## ordered Sr0.25Ca0.75HfO3 in R3, #146
r²SCAN results
ΔH_f: -3.63 eV per atom

## Ti3TaN4 in Pm-3m, #221, (100) slab, sites: 2
RPA, on RPBE's structures results
CO adsorption energy E_ads calculated within the random-phase approximation (RPA): -0.81 eV

## Cd27Te19Se8 in F-43m, #216, Ag(i) defect
r2SCAN+rVV10 results
remark: may include the filling of a band
interstitial silver binding energy: 0.02 eV

## ZrRhSb in Pnma, compare: structure
LDA results
volume V calculated within the local density approximation (LDA): 18.26 A^3/atom
energy of formation ΔE_f (DFT-LDA): -0.870 eV per atom

## Ta3S in P4/nmm, #129
r2SCAN+rVV10 results
modulus of elasticity in shear: 68 GPa
Young's modulus E: 169 GPa

## MgInI3 in Pnma, #62
r²SCAN results
mean atomic volume: 37.1 A^3/atom

## LiCuCdSiSe4 in P21/c
r2SCAN+rVV10 results
total magnetic moment per atom: 0.00 μB/atom

## Ti7C6N in R-3, #148, (3-2-12) slab, slab: large
r²SCAN results
r²SCAN adsorption energy of O: -0.04 eV

## Mg3AsN in R-3c, #167, neutral V(N) defect
r²SCAN results
total magnetic moment change ΔM upon vacancy formation: 0.00 Bohr magnetons

## La2ScZrNi4 in Pmm2, #25
r²SCAN results
mean atomic volume: 19.7 A^3/atom

## HfZr4Ge3 in I4/mcm, #140, (301) slab
r²SCAN results
E_surf: 1.88 J/m²

## VO2F in P2/c
r2SCAN+rVV10 results
calculated smallest direct band-gap energy E_g,dir: 2.04 eV

## SrCa2(OH)F5 in R-3m
r²SCAN results
density ρ: 3.41 g/cm³
formation energy ΔE_cp relative to the most competing phases: 22 meV per atom
cohesive energy per atom: 5.20 eV per atom

## Cu2Sb-type MnAlGe in P4/nmm
r²SCAN results
modulus of elasticity in shear: 72 GPa
Young's modulus E: 177 GPa

## Ta8Ni33Te8 in P4mm, #99
r²SCAN results
bulk elastic modulus: 95 GPa

## CsCuTeS3 in C2/m
r2SCAN+rVV10 results
mean atomic volume: 28.9 A^3/atom

## Co7Ge2 in C2/m, #12
r²SCAN results
density ρ: 9.14 g/cm³
formation energy ΔE_cp relative to the most competing phases: 95 meV per atom
cohesive energy per atom: 4.49 eV per atom
total DOS at the Fermi energy: 0.84 per eV per atom

## Co2MnN3 in Imm2, (010) surface
RPBE results
ΔE_O (RPBE): 1.58 eV
RPBE adsorption energy of CO: -0.79 eV
ΔE_O* − ΔE_CO* from RPBE: 2.37 eV

## Ba2TaMoO6 in Fm-3m, #225
r2SCAN+U results
ΔH_f: -3.11 eV per atom

## NaPtGa2 in Pnma, #62, (101) slab
r2SCAN+rVV10 results
work function: 3.23 eV

## CrMnSi2 in P2_1, #4, (110) slab
r2SCAN+rVV10 results
E_surf: 2.30 J/m²

## Cs2CuVSe4 in Fddd
HSE results
calculated smallest direct band-gap energy E_g,dir: 2.32 eV
calculated electronic band gap E_g with SOC included: 1.95 eV

## SrPbTe2 in I4_1/amd, #141, (100) slab
r2SCAN+rVV10 results
ionisation energy: 4.73 eV

## Ti5Si3N in P63/mcm, (11-22) surface, slab: large
r²SCAN results
r²SCAN adsorption energy of H: -1.07 eV